Calculated properties

According to PBE, Ga substituting for Ge in PtGe2 (space group Pnnm) (under +1% of biaxial strain in the (100) plane, 12.5% Ga) has an electronic density of states near the Fermi level (within about 0.4 eV) of 0.445 states/eV per atom.

According to PBE, hexagonal RhCu (space group #187) has an electronic density of states near the Fermi level (within about 0.4 eV) of 1.221 states/eV per atom, an electron spin polarization in an energy window around E_F of -16.75 % and a max. atomic spin moment m_s of 0.345 μ_B.

According to PBEsol, Cu on the Pt site in L12 Fe3Pt (space group #221) (site fraction 1/8) has an electronic density of states near the Fermi level (within about 0.4 eV) of 1.092 states/eV per atom, an electron spin polarization in an energy window around E_F of -40.14 %, a total spin magnetic moment of the cell of 65.23 μ_B and a max. atomic spin moment m_s of 2.651 μ_B.

According to WC, tetragonal TaPtAl2 (space group #139) has an electronic density of states near the Fermi level (within about 0.4 eV) of 0.714 states/eV per atom.

According to RPBE, trigonal TiVMo6N8 (space group #164) has an electronic density of states near the Fermi level (within about 0.4 eV) of 0.471 states/eV per atom.

At the LDA+SOC level, trigonal ordered Hf0.5Ti0.5Se2 (space group #164) shows an electronic density of states near the Fermi level (within about 0.4 eV) of 0.323 states/eV per atom.

According to PBE, neutral antisite Cu on the Ir sublattice in orthorhombic IrCuAl2 (space group #67) (simulation box of 32 atoms) has an electronic density of states near the Fermi level (within about 0.4 eV) of 0.199 states/eV per atom.

At the PBEsol level, In on the Pd site (next to 4 Li, 1 Mg, 3 Mn and 6 Pd) in rhombohedral Li2MgMnPd4 (space group #166) (25% In-doped) shows an electronic density of states near the Fermi level (within about 0.4 eV) of 0.445 states/eV per atom, an electron spin polarization in an energy window around E_F of -17.71 %, a total spin magnetic moment of the cell of 3.941 μ_B and a max. atomic spin moment m_s of 3.603 μ_B.